We ran r2SCAN on BaAu$_{2}$SiS$_{3}$Se (P1, No. 1) (ordered P1 structure with 50% unlike-atom pairs) and found that its volume is 26 Å^3/atom. We ran LDA on magnesium indium sulfide (MgIn$_{2}$S$_{4}$) (R-3m, No. 166) and found that its G$_{Hill}$ is 18.46 GPa, its Young's modulus (Voigt–Reuss–Hill average) is 48.55 GPa, its second-order elastic constant C$_{11}$ is 85.09 GPa, its second-order elastic constant C$_{12}$ is 39.63 GPa and its second-order elastic constant C$_{13}$ is 22.34 GPa. When GaAsO3 (R3m) is calculated with HSE06, the ΔH$_{f}$ is -1.5 eV atom⁻¹. We ran SevenNet-l3i5 (machine-learned potential) on RbLiGeF6 (P312) and found that its second-order elastic constant C$_{44}$ is 14.26 GPa, its Hill-averaged Poisson ratio is 0.290, its polycrystalline longitudinal sound velocity is 3.864 km s⁻¹, its transverse elastic wave velocity in the polycrystal is 2.102 km s⁻¹ and its Debye temperature from elastic constants is 275.9 K. We ran HISS on Mn$_{6}$CN$_{2}$ (P-31m, No. 162) (at 10 gigapascals) (remark: doubtful) and found that its volume is 12 Å^3/atom. When Co$_{6}$Zn$_{3}$Al$_{2}$Ga (Cmmm, No. 65) is calculated with HSE12, the theoretical VBM–CBM gap is 0.0 eV. When ordered GeS$_{0.25}$Se$_{0.75}$ (Pm, No. 6) (uniaxial [010] strain of +2%, laterally clamped) is calculated with r2SCAN+rVV10 (remark: doubtful), the average electron effective mass is 0.28 m0. When C$_{7}$H$_{8}$N$_{4}$Te (P2$_{1}$, No. 4) is calculated with rMGGAC, the hole eff. mass (directional harmonic avg.) is 4.581 m0. When Ru$_{2}$PtPdNi$_{4}$ (Pmm2, No. 25) ((010) plane strained biaxially by +1%) is calculated with PBEsol, the theoretical VBM–CBM gap is 0.0 eV. We ran mTASK on HgAt$_{2}$ (I-42d, No. 122) and found that its hole eff. mass (directional harmonic avg.) is 0.684 m0. When Sc$_{2}$BiSbSe$_{6}$ (Cm, No. 8) is calculated with LDA (remark: doubtful: it includes the strain energy of another functional's geometry), the ΔH$_{f}$ is -1.0 eV atom⁻¹. When Ge3Sn3Se5Te (C2/m) is calculated with r2SCAN, the ΔH$_{f}$ is -0.2 eV atom⁻¹. When Sn$_{4}$N$_{5}$ (C2/m, No. 12) is calculated with HSE06 (remark: doubtful: it includes the strain energy of another functional's geometry), the ΔH$_{f}$ is 0.5 eV atom⁻¹. We ran HISS on EuMgAl3 (I-4m2) and found that its transverse elastic wave velocity in the polycrystal is 3.404 km s⁻¹ and its Debye temperature from elastic constants is 393.0 K. We ran HSE06 on Ta$_{5}$Cr$_{4}$Ni (P4/mmm, No. 123) and found that its ΔH$_{f}$ is 0.3 eV atom⁻¹. When TaNbO (P4mm) is calculated with MS2, the theoretical VBM–CBM gap is 0.0 eV.